DFT results

According to r²SCAN+rVV10, BiIn₂S₄ (space group No. 74) has a shear modulus of 10 GPa and an E of 28 GPa.
According to r²SCAN+rVV10, Cs₄TlInSb₄ (space group No. 62) has a shear modulus of 7 GPa and an E of 19 GPa.
At the DFT (r2SCAN) level, BaTi6O13 (space group P-1) shows a shear modulus of 70 GPa and an E of 180 GPa.
At the DFT (r2SCAN) level, scandium nickel borocarbide (ScNi₂B₂C) (space group No. 139) shows a shear modulus of 79 GPa and an E of 210 GPa.
At the DFT (r2SCAN) level, CsCl-type MgRh (space group No. 221) shows a shear modulus of 66 GPa and an E of 170 GPa.
At the DFT (r2SCAN) level, Zr₆TiN₆H₂ (space group No. 166) shows a shear modulus of 134 GPa and an E of 339 GPa.
At the DFT (r2SCAN) level, Ni₂Sc₈N₈H (space group No. 12) shows a shear modulus of 140 GPa and an E of 341 GPa.
According to DFT (r2SCAN), AlSiCN (space group P3m1) has a shear modulus of 157 GPa and an E of 380 GPa.
According to r²SCAN+rVV10, RbCuTeS₃ (space group No. 198) has a shear modulus of 5 GPa and an E of 13 GPa.
At the DFT (r2SCAN) level, Sc₈O₇ (space group No. 212) shows a shear modulus of 82 GPa and an E of 213 GPa.
According to DFT-PBEsol, Zr₃C₂Cl₂ (space group No. 164) has a shear modulus of 24 GPa and an E of 59 GPa.
At the r²SCAN+U level, BaNiO2 (space group Cmcm) shows a shear modulus of 31 GPa and an E of 83 GPa.
According to DFT (r2SCAN), YNbCo₂Sb₂ (space group No. 115) has a shear modulus of 76 GPa and an E of 192 GPa.
According to r²SCAN+rVV10, Li₃AgPb₂Te₄ (space group No. 164) has a shear modulus of 18 GPa and an E of 47 GPa.
At the r²SCAN+rVV10 level, BaZn₂Se₃ (space group No. 31) shows a shear modulus of 19 GPa and an E of 50 GPa.
At the DFT (r2SCAN) level, Ir9Si5 (space group P-3m1) shows a shear modulus of 84 GPa and an E of 228 GPa.
According to DFT (r2SCAN), AlHfTaO6 (space group P21/c) has a shear modulus of 85 GPa and an E of 215 GPa.
According to DFT (r2SCAN), Sn₅Ge (space group No. 68) has a shear modulus of 25 GPa and an E of 64 GPa.
At the r²SCAN+rVV10 level, BiGeTe₃ (space group No. 148) shows a shear modulus of 14 GPa and an E of 35 GPa.
According to r²SCAN+U, TiVO4 (space group Pc) has a shear modulus of 99 GPa and an E of 257 GPa.
At the DFT (r2SCAN) level, Mg2GaTi9N12 (space group P-3m1) shows a shear modulus of 195 GPa and an E of 472 GPa.
According to DFT (r2SCAN), ordered Ta₁.₅Nb₁.₅Sn (space group No. 155) has a shear modulus of 24 GPa and an E of 68 GPa.
At the DFT (r2SCAN) level, SmHfZr₄GeNbO₁₆ (space group No. 1) shows a shear modulus of 59 GPa and an E of 159 GPa.
At the r²SCAN+rVV10 level, TaWSi4 (space group P4/mmm) shows a shear modulus of 187 GPa and an E of 435 GPa.